[transition-state theory on r²SCAN+rVV10 (no better than guessing on published processes)] Ru(0001), with a quarter layer of O in hcp hollows (2×2) versus methylated amorphous SiO2 (a model of SiOCH), with 2.8 Si-CH3 and 1.4 OH per nm², initial uptake of bis(ethylcyclopentadienyl)ruthenium with no inhibitor, precursor at 10 Pa (remark: this method missed its lab check on sticking probabilities; first steps on ideal surfaces, not a film's selectivity; one patch of a glass that a learned potential made; the limits are for a further step that takes 1 s or no time; the slab may have a lower form; this approach missed its lab check on selectivity; uptake on O-covered Ru may be too high; uptake on SiOCH may be too high): lower limit of log10 of the uptake rate on O-covered Ru over that on SiOCH (150 °C) = 18.8, upper limit of log10 of the uptake rate on O-covered Ru over that on SiOCH (150 °C) = 22.8